DFT results

Compound; Symmetry; Theory; Cell parameter a [Å]; Cell length c [Å]
LaRhPdSbAs; P4/nmm; r2SCAN; 4.523; 10.12